{"compound": "W4CuGa", "space_group": "I422", "method": "HSE", "lowest optical phonon at the zone centre (negative if imaginary) [cm⁻¹]": 62.36}
{"compound": "SnSe3", "space_group": "P4/mmm", "method": "HSE", "remark": "doubtful", "lowest optical phonon at the zone centre (negative if imaginary) [cm⁻¹]": 52.47}
{"compound": "delafossite LaCuO2", "space_group": "R-3m", "system": "under uniaxial strain of +3% in the [11-20] direction, other dimensions fixed", "method": "HSE", "lowest optical phonon at the zone centre (negative if imaginary) [cm⁻¹]": 107.8}
{"compound": "ZnPt5", "space_group": "C2/m", "method": "r²SCAN", "lowest optical phonon at the zone centre (negative if imaginary) [cm⁻¹]": 59.12}
{"compound": "Al2S2IBr", "space_group": "Cm", "system": "+3.6% shear strain between [010] and [100]", "method": "PET-OMat-S+D3(BJ) (machine-learned potential)", "lowest optical phonon at the zone centre (negative if imaginary) [cm⁻¹]": 37.88}
{"compound": "ZnCoP2O7", "space_group": "P1", "method": "r²SCAN", "lowest optical phonon at the zone centre (negative if imaginary) [cm⁻¹]": 81.92}
{"compound": "Ir4Tl4AlB", "space_group": "C2/m", "method": "r²SCAN", "lowest optical phonon at the zone centre (negative if imaginary) [cm⁻¹]": 46.32}
{"compound": "BiSe2", "space_group": "Ibam", "method": "LDA", "lowest optical phonon at the zone centre (negative if imaginary) [cm⁻¹]": -26.45}